Formula	Space group	System	Theory	Result
rutile-type IrO2	-	ε = +2% along [100], all other strain components zero	DFT-r2SCAN	minimum optical phonon frequency ω_min at the Γ point (imaginary modes negative) 177.8 1/cm
tetragonal GeCl4	I-42m	-	r2SCAN+D3(BJ)	minimum optical phonon frequency ω_min at the Γ point (imaginary modes negative) 58.60 1/cm
orthorhombic SbNS2Cl6	Immm	at p = 1.5 GPa	PET-OMat-S+D3(BJ) (machine-learned potential)	minimum optical phonon frequency ω_min at the Γ point (imaginary modes negative) -50.94 1/cm
tetragonal MgHgSe2	I-42d	ε_[001] = -2%, uniaxial	PET-OMat-S (machine-learned potential)	minimum optical phonon frequency ω_min at the Γ point (imaginary modes negative) 30.17 1/cm
tetragonal TaNbMn2	P4/mmm	-	BEEF-vdW	minimum optical phonon frequency ω_min at the Γ point (imaginary modes negative) 111.1 1/cm
monoclinic YScIn2N4	C2/m	(001)-plane biaxial strain: +2.4%	DFT-PBEsol	minimum optical phonon frequency ω_min at the Γ point (imaginary modes negative) 94.12 1/cm; mean electronic dielectric constant ε_∞ 9.251; directionally averaged long-wavelength refractive index 3.042
monoclinic Mg4CdZnSe6	P2/m	-	DFT-PBEsol	minimum optical phonon frequency ω_min at the Γ point (imaginary modes negative) 46.21 1/cm
orthorhombic Hg2Mg2S3Se	Pmm2	keeping the Cd2Mg2S3Se lattice	DFT-r2SCAN	minimum optical phonon frequency ω_min at the Γ point (imaginary modes negative) 22.92 1/cm
trigonal NaFeO6I	P312	-	DFT-HSE06	minimum optical phonon frequency ω_min at the Γ point (imaginary modes negative) 137.7 1/cm
tetragonal CsZn4BiAs2	P4/mmm	at p = 1 GPa	DFT-PBEsol	minimum optical phonon frequency ω_min at the Γ point (imaginary modes negative) -37.38 1/cm
tetragonal Al4NP2Sb	P-4m2	-	DFT-PBEsol	minimum optical phonon frequency ω_min at the Γ point (imaginary modes negative) 58.05 1/cm
tetragonal Y3LiAl2	P4/mmm	keeping the Sc3LiAl2 lattice	PET-MAD-S 1.6 (machine-learned potential)	minimum optical phonon frequency ω_min at the Γ point (imaginary modes negative) 95.83 1/cm
YZr2Cu	P4mm	-	DFT-PBEsol	minimum optical phonon frequency ω_min at the Γ point (imaginary modes negative) 98.87 1/cm; phonon-limited in-plane resistivity ρ_ab at 300 K 84.02 μΩ cm; phonon resistivity ρ_ph parallel to c at T = 300 K 140.2 μΩ cm; λ 1.739; electron mean free path at 300 K 2.036 nm
tetragonal Rh2AgGe	P4/mmm	-	DFT-HSE06	minimum optical phonon frequency ω_min at the Γ point (imaginary modes negative) 57.31 1/cm
LiGaSSe	I212121	-1% biaxial strain in the (010) plane	DFT-r2SCAN	minimum optical phonon frequency ω_min at the Γ point (imaginary modes negative) 90.67 1/cm
rhombohedral YCoH6	R-3m	-	PET-OMat-S (machine-learned potential)	minimum optical phonon frequency ω_min at the Γ point (imaginary modes negative) 63.17 1/cm